Task: estimate the r2SCAN ΔSCF result for an O atom (neighbours Zn at 1.98 Å (which has 4 O), In at 2.10 Å (4 O), Zn at 2.11 Å (4 O), In at 2.17 Å (5 O); 2.49 Å from the defect) at an O vacancy (charge +2; the missing O was bonded to 1 In, 1 Ga and 1 Zn; nearest metals Ga at 2.1 Å, In at 2.5 Å, Zn at 2.5 Å, In at 3.3 Å and Ga at 3.4 Å) in low-density amorphous InGaZnO4 (4.75 g/cm³) (remark: not checked against measurements; a learned potential made the glass; without the cell's charged background, about 0.2 eV higher per unit of positive charge).
Answer: core-electron binding energy shift ΔCEBE of O 1s from the O mean in the defect-free film 0.52 eV